DFT results

crystal	space group	case	experiment	method	remark	result
Mn₆Te₅S	R32	-	-	hybrid DFT (HSE06)	not the ground state; doubtful: it relaxed to a cell whose proportions differ from the given one's by over 8%	total magnetic moment per atom 2.50 μB per atom
HfNbCSn	P3̄m1	-	-	PET-OMAD-S (machine-learned potential)	-	Hill-averaged shear modulus G_H 79.11 GPa; Hill-averaged Young's modulus 200.4 GPa; elastic stiffness c11 234.6 GPa; elastic stiffness c12 82.57 GPa; elastic stiffness c13 105.5 GPa; elastic stiffness c33 230.8 GPa
Ru₆Cu₂IrCo₆	Cm	+1.6% uniaxial strain along [001], other dimensions held	-	DFT (r2SCAN)	not the ground state; doubtful: two programs disagree under PBEsol	total magnetic moment per atom 1.15 μB per atom
SrSb₄O₆Br₂	I4/mmm	-	-	rVV10	-	atomic volume 18.6 Å3/atom
MoGaO2	R-3m	-	-	PET-MAD-S 1.6 (machine-learned potential)	-	lowest ω_opt(Γ) (< 0 if imaginary) 118.0 cm-1
Pb3Hg2Se2Te3	Immm	-	-	MACE-MPA-0 (machine-learned potential)	-	atomic volume 30.9 Å3/atom
GaSc₃N₄	Imm2	-	-	revTPSS	-	theoretical minimum vertical band gap 1.188 eV
Tl₄SSe	C2/m	-	-	rVV10	-	θ_D from elastic constants 115.7 K
C₄N₅S₃	P1̄	at 1 GPa	-	r²SCAN+D3(BJ)	-	largest S–ligand distance in the first coordination shell 1.723 Å; relative volume change -5.116 %
VO2	I41/amd	-	V2O4 (P21/c): formation enthalpy = -1427.2 kJ/mol (single crystal, 298.15 K, combustion calorimetry)	hybrid DFT (HSE06)	doubtful: it includes the strain energy of another functional's geometry	ΔE_f -2.57 eV atom⁻¹
ZrNbSe₄	P2/m	-	-	GFN1-xTB (tight binding)	doubtful: it relaxed to a cell whose proportions differ from the given one's by over 8%	electronic DOS in a window of about ±0.2 eV centered on the Fermi energy 1.229 states/eV per atom
VSn₂Se₆	C2/m	+1% uniaxial strain along [010]	-	MS-PBEl	-	total magnetic moment per atom 0.13 μB per atom